Calculated properties

- clean c-TaN(100), distorted, reaction Ru(EtCp)(dmpd) → C14H19Ru* + H* (by C-H scission, with the H going to the surface's N; Ru(EtCp)(dmpd) = (2,4-dimethylpentadienyl)(ethylcyclopentadienyl)ruthenium), 1.54 nm² supercell: r2SCAN+rVV10 (remark: a structure isn't fully relaxed; the ideal slab's distortion is peculiar to this cell) net Bader charge of the reacting Ta atom at the TS 2.30 e, net Bader charge of the reacting N atom at the TS -1.66 e, net Bader charge of the reacting C atom at the TS -0.64 e, net Bader charge of the reacting H atom at the TS 0.34 e